Simulation summary

amorphous In-Zn oxide (In:Zn = 1:2), O atom (of a hydroxyl; neighbours Zn at 2.00 Å (which has 4 O), Zn at 2.03 Å (4 O), Zn at 2.13 Å (4 O); H at 0.970 Å; 0.97 Å from the defect) at interstitial H (charge -1; as a hydroxyl; nearest metals Zn at 2.3 Å, In at 2.4 Å, Zn at 2.5 Å, Zn at 2.6 Å and In at 3.1 Å) by LAK ΔSCF on r2SCAN geometries (remark: a learned potential made the glass; it may ionize in a larger cell; metals trap two of the electrons, and in HSE06 such forms are almost never as stable as charge +1; includes a lasting rearrangement of the glass; without the cell's charged background, about 0.2 eV higher per unit of positive charge) => O 1s binding energy relative to the average for oxygen in the defect-free film 2.13 eV
indium gallium oxide (amorphous, 1 In per 5 Ga), O atom (neighbours Ga at 1.83 Å (which has 4 O), Ga at 1.84 Å (5 O), Ga at 2.02 Å (5 O)), no defects, quench #4 by LAK ΔSCF on r2SCAN geometries (remark: not checked against measurements; a learned potential made the glass) => O 1s binding energy relative to the average for oxygen in the defect-free film -0.01 eV
amorphous HfO2 and amorphous SiO2 between TiN(001) electrodes with 1.7 more O per nm², O atom (bonded to 3 Hf at 2.07 to 2.45 Å and 1 Ti at 2.10 Å; 3.3 Å from the defect's centre; 2.0 Å into the amorphous HfO2 from the electrode's outer plane) at interstitial H (4.0 Å into the amorphous HfO2 from the electrode's outer plane) in a stack by r2SCAN ΔSCF (remark: atoms' shifts narrowly missed their lab check; one small model of the interface; the stack has a lower, rebuilt form; includes a wider rearrangement of the stack; the shift's zero is unsure by a few tenths of an eV) => ΔBE(O 1s) vs. the defect-free a-HfO₂ average at 3–5.5 Å from the metal -0.32 eV
non-crystalline In–Ga–Zn oxide with [In]:[Ga]:[Zn] = 3:1:1, O atom (neighbours In at 2.08 Å (which has 5 O), In at 2.22 Å (6 O), In at 2.44 Å (5 O), In at 2.52 Å (5 O); 3.9 Å from the defect) at an O vacancy holding two H (charge 0; as two H on metals; the missing O was bonded to 3 In and 1 Zn; nearest metals In at 2.1 Å, In at 2.1 Å, Zn at 2.3 Å, In at 2.5 Å and Zn at 2.9 Å) by LAK ΔSCF on r2SCAN geometries (remark: not checked against measurements; a learned potential made the glass) => O 1s binding energy relative to the average for oxygen in the defect-free film -0.58 eV